Task: estimate the r2SCAN+rVV10 result for the (100) surface of La2NiAl4Ge2 [I4/mmm] (6.3 Å film).
Answer: surface formation energy 1.3 J m⁻²

Q: What does DFT (PBEsol) give for a (1 0 0) slab of ScRu$_{2}$Ga$_{2}$ intermetallic [P4/mbm, No. 127] (7.0 Å film)?
A: The surface formation energy is 2.2 J m⁻².

Q: What does LDA+SOC give for a rocksalt NpSe(1 1 0) slab (10.1 Å film) (remark: doubtful: it includes the strain energy of another functional's geometry)?
A: The surface formation energy is 1.5 J m⁻².

Task: estimate the rev-vdW-DF2 result for a (1 0 0) slab of Mg$_{6}$RhAg intermetallic [I4/mmm, No. 139] (4.6 Å film) (remark: doubtful: it includes the strain energy of another functional's geometry).
Answer: surface formation energy 0.9 J m⁻²

Task: estimate the DFT (PBEsol) result for a (1 0 0) slab of WPt$_{3}$ intermetallic [Pmmn, No. 59] (6.8 Å film).
Answer: surface formation energy 2.2 J m⁻²

Q: What does DFT (r2SCAN) give for a (1 0 1) slab of RhPdBi$_{4}$ intermetallic [P4/mmm, No. 123] (15.4 Å film)?
A: The surface formation energy is 0.6 J m⁻².

Q: What does DFT (LDA) give for a GaAl$_{3}$As$_{2}$Sb$_{2}$(11-20) slab [P3m1, No. 156] (4.2 Å film) (remark: doubtful: it includes the strain energy of another functional's geometry)?
A: The surface formation energy is 0.6 J m⁻².

Q: What does BEEF-vdW give for a (1 0 0) slab of SrAg$_{2}$In$_{5}$ intermetallic [Immm, No. 71] (11.0 Å film) (remark: doubtful: it includes the strain energy of another functional's geometry)?
A: The surface formation energy is 0.5 J m⁻².

Task: estimate the DFT (PBEsol) result for a (0 0 1) slab of YRuO$_{4}$ (yttrium ruthenium oxide) [P2$_{1}$/c, No. 14] (3.6 Å film) (remark: doubtful: this method may have relaxed the cell to another structure than the given one).
Answer: surface formation energy 1.1 J m⁻²

Q: What does mBEEF give for the (001) surface of Y2Al [Pnma] (14.1 Å film) (remark: doubtful: it includes the strain energy of another functional's geometry)?
A: The surface formation energy is 1.2 J m⁻².

Q: What does DFT (PBEsol) give for a (0 0 1) slab of ScNiGa$_{2}$ intermetallic [Cmcm, No. 63] (9.6 Å film)?
A: The surface formation energy is 1.9 J m⁻².

Q: What does r2SCAN+D3(BJ) give for a foordite SnNb$_{2}$O$_{6}$(0 0 1) slab (8.3 Å film) (remark: doubtful: it includes the strain energy of another functional's geometry)?
A: The surface formation energy is 1.0 J m⁻².

Q: What does DFT (LDA) give for a theta-CuGa$_{2}$(0 0 1) slab [P4/mmm, No. 123] (5.8 Å film)?
A: The surface formation energy is 1.1 J m⁻².

Q: What does hybrid DFT (HSE06) give for a zircon-type ScVO$_{4}$(1 1 0) slab (9.6 Å film)?
A: The surface formation energy is 0.7 J m⁻².

Q: What does DFT (LDA) give for a (11-20) slab of MgZn$_{3}$Te$_{4}$ (magnesium zinc telluride) [P3m1, No. 156] (6.5 Å film) (remark: doubtful: it includes the strain energy of another functional's geometry)?
A: The surface formation energy is 0.4 J m⁻².

Task: estimate the r2SCAN+rVV10 result for a (1 0 0) slab of Hf$_{2}$Ni$_{2}$Sn intermetallic [P4$_{2}$/mnm, No. 136] (7.0 Å film) (remark: doubtful: it includes the strain energy of another functional's geometry).
Answer: surface formation energy 2.3 J m⁻²